compound; symmetry; system; theory; result
HfTiMo₂N₂; Pm; -; MS-B86bl; density of states within about 0.4 eV of the Fermi level 0.439 states/eV per atom
Zr₅Pb₃P; P6₃/mcm; -; r2SCAN meta-GGA; density of states within about 0.4 eV of the Fermi level 0.517 states/eV per atom
MnFe2Co2Ni7; P-4m2; neutral Co-on-Fe antisite, 48-atom cell; DFT (PBEsol); "density of states within about 0.4 eV of the Fermi level 0.967 states/eV per atom; spin polarisation near the Fermi level -24.77 %; net spin moment of the cell 62.93 μB; largest spin moment on one atom 3.041 μB"
Pd₅Se₂; P1̄; S-for-Se substitution, sublattice concentration 1/8; HSE06 hybrid DFT; density of states within about 0.4 eV of the Fermi level 0.410 states/eV per atom
Au₈CuIn₂; Immm; neutral Au-on-In antisite defect, 33-atom host supercell; r2SCAN meta-GGA; density of states within about 0.4 eV of the Fermi level 0.300 states/eV per atom
MgHf4S8; C2/m; -; r2SCAN meta-GGA; density of states within about 0.4 eV of the Fermi level 0.338 states/eV per atom
CrCu₃Se₄; P4̄3m; Fe-for-Cr substitution, sublattice concentration 1/4; r2SCAN meta-GGA; "density of states within about 0.4 eV of the Fermi level 0.422 states/eV per atom; spin polarisation near the Fermi level 64.06 %; net spin moment of the cell 6.016 μB; largest spin moment on one atom 3.167 μB"
TiWRu₃Co₃; P4̄m2; neutral Ru-on-Ti antisite defect, 32-atom host supercell; r2SCAN meta-GGA; density of states within about 0.4 eV of the Fermi level 0.974 states/eV per atom
CrB-type YSi; -; Ge-for-Si substitution, sublattice concentration 1/16; DFT (PBEsol); density of states within about 0.4 eV of the Fermi level 0.540 states/eV per atom
HfZrSn; P31m; Na substituting for Hf, 1 in 9; SOGGA; density of states within about 0.4 eV of the Fermi level 0.670 states/eV per atom
PdCd; P4/mmm; -; HSE06 hybrid DFT; density of states within about 0.4 eV of the Fermi level 0.222 states/eV per atom
TiCoPdGa; I4̄m2; neutral Ti vacancy, 32-atom host supercell; HSE06 hybrid DFT; density of states within about 0.4 eV of the Fermi level 0.324 states/eV per atom